Crystal; Symmetry; Theory; Remark; E_mix (ref. Cu2Ga2SeTe3 and Cu2Al2SeTe3, both Cm) [meV per atom]
Cu2AlGaSeTe3; Cm; HSE06; doubtful: it includes the strain energy of another functional's geometry; -1.483
Cu4AlGa3Se2Te6; P1; PBEsol; -; 0.703
GaAl3Cu4Se2Te6; P1, No. 1; sX-LDA; doubtful: it includes the strain energy of another functional's geometry; -1.187